Calculated properties

According to r²SCAN, Mg3Ir2Ga7 in C2/c has a density of states at the Fermi level of 0.34 per eV per atom.
At the r2SCAN+rVV10 level, AlLaSe$_{3}$ in C2/m, #12 shows an elastic constant C$_{46}$ of 1.7 GPa.
At the r²SCAN level, Al$_{2}$YbSi$_{2}$O$_{8}$ in P$\bar{3}$c1, #165 shows a density of states at the Fermi level of 0.14 per eV per atom.
At the r2SCAN + SOC level, Ag$_{3}$Rb$_{2}$FrAs$_{2}$ in R$\bar{3}$m, #166 shows a VB spin splitting of 0.00 meV, a valence-band spin-splitting coefficient α of 0.00 eV Å, a CB spin splitting of 0.00 meV and a spin-splitting coefficient α$_{CB}$ of 0.00 eV Å.